Measurements on Cl1 H5 O2 (solid, P21/c) find a density of 1.46 g/cm³. When Cl1 H5 O2 [P2/m, #10] is calculated with optB86b-vdW, the density is 1.32 g/cm3.
When Cu1 Ir1 [P4/mmm, #123] (spin-paired calculation) is calculated with DFT (PBE), the density is 15.96 g/cm3, the crystal binding energy relative to isolated atoms is 5.40 eV per atom and the electronic DOS g(E_F) is 0.73 per eV per atom.
When BaPtGe [P213] is calculated with r2SCAN meta-GGA, the density is 8.59 g/cm3, the crystal binding energy relative to isolated atoms is 4.89 eV per atom and the electronic DOS g(E_F) is 0.21 per eV per atom.
We ran r2SCAN meta-GGA on B4 Ta3 [Immm, #71] and found that its enthalpy of formation is -0.8 eV per atom.
We ran r2SCAN meta-GGA on Li1 Na1 Te1 [P6_3/mmc, #194] and found that its compression modulus is 23 GPa.
We ran r2SCAN meta-GGA on Al2 Si1 Tm5 [I4/mcm, #140] and found that its enthalpy of formation is -0.5 eV per atom.
When As4 Ga1 Li1 Mn4 [I-42m, #121] is calculated with r2SCAN meta-GGA, the density is 4.77 g/cm3 and the crystal binding energy relative to isolated atoms is 3.32 eV per atom.
We ran r2SCAN meta-GGA on KZnP [P63/mmc] and found that its density is 3.10 g/cm3.
We ran r2SCAN meta-GGA on Ir1 Re1 V2 [Fm-3m, #225] and found that its rigidity modulus is 120 GPa and its tensile modulus is 314 GPa.
When Ba3 O11 Tc2 Ti2 [Cmm2, #35] is calculated with r2SCAN+U, the density is 6.35 g/cm3 and the signed distance to the hull of all other phases (positive above) is 33 meV per atom.
When C3 Ta2 Y1 [P-3m1, #164] is calculated with r2SCAN meta-GGA, the net spin moment is 0.0 μB/atom.
We ran r2SCANh on Li3SbS4 [Pmn21] and found that its enthalpy of formation is -1.0 eV per atom.